1. copper in Fm3̄m, Ir on Cu's site at the 1/2⟨110⟩ edge dislocation, b = 1/2⟨110⟩, ξ ∥ ⟨112⟩, (111) glide plane, defect repeated periodically every 8.7 Å along the line: DFT (PBEsol) distance between Ir and its closest neighboring atom at the core 2.49 angstrom, Löwdin atomic charge of Ir at the dislocation core -0.46 e, core-centre distance of the minimum-energy site 4.3 angstrom, percentage excess in Voronoi volume at its preferred site in the pristine core 5.9 %
2. interstitially incorporated Ir in amorphous Si₃N₄, charge state +3, ground-state site in each structural model, averaged over models: r2SCAN meta-GGA (remark: this method missed its lab check; a learned potential made the glass; charge or spin leaves the guest in some cells; an electronic state is unsure; the guest binds to a flaw of the glass in some cells) NN distance around Ir 1.98 angstrom
3. tungsten in Im3̄m, Ir on W's site at the 1/2⟨111⟩ edge dislocation, b = 1/2⟨111⟩, ξ ∥ ⟨112⟩, (110) glide plane, defect repeated periodically every 7.7 Å along the line: DFT (PBEsol) distance between Ir and its closest neighboring atom at the core 2.5 angstrom, Löwdin atomic charge of Ir at the dislocation core 0.30 e, core-centre distance of the minimum-energy site 1.0 angstrom, percentage excess in Voronoi volume at its preferred site in the pristine core -2.8 %